compound & case & functional & remark & result \\
\hline
mono-H-terminated Si(111), one H per top-layer Si & etch step (*Si)SiCl3 + Cl(g) → *Si• + SiCl4(g) (Cl• breaking the last Si-Si back bond; once the site has reacted with 2 HCl), 1.15 nm^2 surface supercell & rev-vdW-DF2//r2SCAN+rVV10 & r2SCAN+rVV10 missed its lab check on barriers; a barrierless path may exist; its electronic state is in doubt; semilocal DFT tends to lower or remove radicals' barriers; the path was followed in a higher electronic state; without the halogen atom's spin-orbit coupling & transition state energy with respect to the separated reactants -0.24 eV \\
pristine Cu(111) & reaction [C2H3O2]* + Hf(NO3)4 → NO3* + [C2H3O2]Hf(NO3)3* at a full inhibitor layer of acetic acid (bound by AcOH → C2H3O2* + ½ H2; 6.7 per nm²), less one molecule per cell,, simulation cell cross-section 1.48 nm² & optB88-vdW//r2SCAN+rVV10 & not checked against measurements; from a constrained structure, not a true saddle; the top may be a constrained point on the way into the layer & ETS relative to the separated reactants -0.61 eV \\
non-crystalline TiO2 with 4.1 surface OH groups per square nanometer & reaction O-[C4H12NSi]* + Hf(NMe2)4 → O-Hf(NMe2)3* + [C4H12NSi]NMe2* (Hf(NMe2)4 = tetrakis(dimethylamido)hafnium) at a full inhibitor layer of bis(dimethylamino)dimethylsilane (bound by SiMe2(NMe2)2 + H* → SiC4H12N* + C2H7N; 2.0 per nm²), simulation cell cross-section 1.46 nm² & r2SCAN+rVV10 & not checked against measurements; from a constrained structure, not a true saddle; one patch of a glass that a learned potential made; the true top may be higher & ETS relative to the separated reactants 0.11 eV; activation energy from the adsorbed state 0.98 eV \\
porous OSG (SiCOH) with CH3/Si = 2/3 (Si27C18O45H54 cell) & reaction Si-O + H2 → Si-H + H-O of one molecule with one Si-O bond, scission of a representative 1.62 Å bond, with 3 O and 1 C around the attacked silicon and 2 Si subtending 139° at the leaving oxygen & r2SCAN+rVV10 & barely checked against measurements; the glass is a bond-switching model; probably about 0.2 eV too low, to judge by coupled cluster on molecules & energy of the activated complex relative to the free gas and the bare glass 2.76 eV; barrier to reaction from the molecule's energetically most favourable state beside the bond 2.84 eV \\
pristine Ru(0001) & reaction HfCp(OMe)3 → C8H13HfO3* + H* (by C-H scission; HfCp(OMe)3 = (cyclopentadienyl)trimethoxohafnium) at a full inhibitor layer of (dimethylamino)trimethylsilane (bound by SiMe3(NMe2) → SiC5H14N* + ½ H2; 1.9 per nm²), simulation cell cross-section 1.57 nm² & optB88-vdW//r2SCAN+rVV10 & not checked against measurements; the inhibitors move aside, over an unknown barrier & ETS relative to the separated reactants 0.56 eV; activation energy from the adsorbed state 1.28 eV; shift of the transition-state energy by the inhibitor, inhibited less uninhibited surface, each at its best site 2.38 eV; reaction energy before product desorption, relative to the separated reactants -0.21 eV \\
hydroxylated monoclinic ZrO2(-111) with 4.5×10¹⁴ cm⁻² bridging OH groups & reaction O-Zr(NMe2)3* + O3 → O-Zr(NMe2)2(NMeCH2-OOOH)* (oxidant's insertion; following O-H* + Zr(NMe2)4 → O-Zr(NMe2)3* + HNMe2; the grafted Zr is bonded to two O of the surface), periodic surface cell, 1.33 nm² & HSE06-D3(BJ)//r2SCAN+rVV10 & not checked against measurements; a higher saddle may lie on the way; a lower path may exist; one determinant describes ozone poorly & ETS relative to separated reactants -0.19 eV; activation energy for the back reaction 2.08 eV \\
hydrogenated amorphous silicon nitride (a-SiN:H, 20 at.% H, Si44N62H26 supercell) & reaction Si-N + CH3OH → Si-OCH3 + H-N of one molecule with one Si-N bond, averaged over 3 representative bonds & PBE0-D3(BJ) on r2SCAN+rVV10 geometries & barely checked against measurements; the glass is a bond-switching model; probably about 0.2 eV too low, to judge by coupled cluster on molecules; many such bonds gave no path; at some sites the attacked bond doesn't fully break; a higher saddle may lie on the way; at some sites it includes a lasting rearrangement of the glass & energy of the activated complex relative to the free gas and the bare glass 2.63 eV \\
non-crystalline SiO2 with 4.1 surface OH groups per square nanometer & reaction O-H* + MoF6 → O-MoF5* + HF at a full inhibitor layer of ethanol (bound by EtOH + OH* → C2H5O* + H2O; 3.4 per nm²), simulation cell cross-section 1.45 nm² & HSE06-D3(BJ)//r2SCAN+rVV10 & not checked against measurements; one patch of a glass that a learned potential made; the slab has a lower form & ETS relative to the separated reactants 1.34 eV; activation energy from the adsorbed state 1.75 eV; reaction energy before product desorption, relative to the separated reactants 0.24 eV; ΔE, separated reactants → separated products 0.48 eV \\
pristine W(110) & reaction Hf(NMe2)4 → C8H23HfN4* + H* (by C-H scission; Hf(NMe2)4 = tetrakis(dimethylamido)hafnium) at a full inhibitor layer of 1,3-dimethylimidazol-2-ylidene (bound by IMe → C5H7N2* + ½ H2; 3.4 per nm²), simulation cell cross-section 1.48 nm² & optB88-vdW//r2SCAN+rVV10 & not checked against measurements & ETS relative to the separated reactants 0.78 eV; activation energy from the adsorbed state 1.66 eV; shift of the transition-state energy by the inhibitor, inhibited less uninhibited surface, each at its best site 3.71 eV; reaction energy before product desorption, relative to the separated reactants 0.12 eV \\
non-crystalline HfO2 with 6.7 surface OH groups per square nanometer & reaction O-H* + Ru(tmm)(CO)3 → O-Ru(CO)3(tmm·H)* (Ru(tmm)(CO)3 = tricarbonyl(trimethylenemethane)ruthenium) at a full inhibitor layer of 3-hexyne (bound by hexyne + H* → C6H11*; 2.5 per nm²), less one molecule per cell,, simulation cell cross-section 1.19 nm² & HSE06-D3(BJ)//r2SCAN+rVV10 & not checked against measurements; from a constrained structure, not a true saddle; one patch of a glass that a learned potential made; the true top may be higher & ETS relative to the separated reactants 0.59 eV; activation energy from the adsorbed state 1.49 eV; shift of the transition-state energy by the inhibitor, inhibited less uninhibited surface, each at its best site 0.19 eV \\
non-crystalline Ta2O5 with 4.7 surface OH groups per square nanometer & reaction [C4H9O3P]H* + MoCl5 → [C4H9O3P]MoCl4* + HCl at a full inhibitor layer of butylphosphonic acid (bound by BuPO3H2 + OH* → PC4H10O3* + H2O; 4.7 per nm²), less one molecule per cell,, simulation cell cross-section 1.27 nm² & rev-vdW-DF2//r2SCAN+rVV10 & not checked against measurements; from a constrained structure, not a true saddle; one patch of a glass that a learned potential made; the products lie above the transition state; the reference layer relaxed to a lower form; the slab has a lower form & ETS relative to the separated reactants -0.52 eV \\
x = 1.75 composition of a-SiOₓ modeled by Si40O70 & reaction Si-O + HF → Si-F + H-O of one molecule with one Si-O bond, one typical site, bond length 1.63 Å, attacked Si bound to 3 O and 1 Si, leaving O bound to 2 Si with a bond angle of 147° & r2SCAN on r2SCAN+rVV10 geometries & barely checked against measurements; the glass is a bond-switching model; probably about 0.2 eV too low, to judge by coupled cluster on molecules; the attacked bond doesn't fully break & energy of the activated complex relative to the free gas and the bare glass 1.33 eV; barrier to reaction from the molecule's energetically most favourable state beside the bond 1.58 eV \\